Calculated properties

| compound | symmetry | case | method | remark | result |
|---|---|---|---|---|---|
| two-quintuple-layer α-In2Se3 slab (tetrahedral sides adjoining the van der Waals gap) during interlayer slip from AcBbA-BcCaB to AcBbA-CaAbC | - | ε_xx = ε_yy = -1%, atomic planes listed from the bottom, A/B/C for anions and a/b/c for cations | rev-vdW-DF2 | not checked against measurements; a layer's own planes slip at some shifts, so it may keep its form only by symmetry; sensitive to the choice of valence shells; a change to the β form may be easier than sliding | energy barrier to lateral sliding of the layers 19.03 meV per unit cell; interlayer sliding barrier per unit area 1.363 meV Å⁻² |
| reaction AlCpCl2* → AlCpCl* + Cl* on Al/Sc-terminated Al3Sc(111) | - | - | RPBE//rev-vdW-DF2 | this method puts whole depositions too far uphill | ΔE_rxn (species adsorbed separately) -0.14 eV |
| gas-phase dissociation Mo(acac) → Mo + acac | - | acac: acetylacetonato | r2SCAN-D4//ωB97X-D3(BJ) | not checked against measurements; a ground state's spin is unsure | ΔE_diss(0 K) 3.06 eV |
| WOI3 | Pnnm | - | rev-vdW-DF2 | open d shells are described poorly without a U; on a k-mesh that can miss the band edges | calculated band gap 0.14 eV |
| rutile-structured TiO2 with 2 gallium substituted for titanium and 1 missing oxygen atom per 12 formula units | - | lowest-energy ordering found, stress-free Pmm2 structure | HSE06 on r2SCAN+rVV10 geometries | not checked against measurements | calculated band gap 3.52 eV |
| Mo impurity at the Σ5 (310)[001] symmetric tilt grain boundary in face-centered cubic Cu | - | one solute per 0.81 nm² of boundary area | DFT-r2SCAN | not checked against measurements | surface segregation energy from a substitutional site in bulk Cu, solute left at its as-cleaved site (negative if bound) 0.33 eV |
| ordered In0.125Al0.875N | Cm | K on the Al site, ordered alloy, Wyckoff position 2a, coordinated by 4 N at an average distance of 1.91 Å | DFT-HSE06 | a lower state may be missing | full width at half maximum of the emission band at room temperature for electron capture at charge -1 0.59 eV |
| a-TiO2 slab with 4.1 surface OH per nm² | - | dicarbonyl(methylcyclopentadienyl)(nitrosyl)molybdenum adsorbed, 1.46 nm² of surface per supercell | r2SCAN+rVV10 | one patch of a glass that a learned potential made | shortest adsorbate–surface O–Ti distance (O of the adsorbate, Ti of the surface) 2.26 Å; net charge of the adsorbed molecule by Bader charge analysis 0.05 e |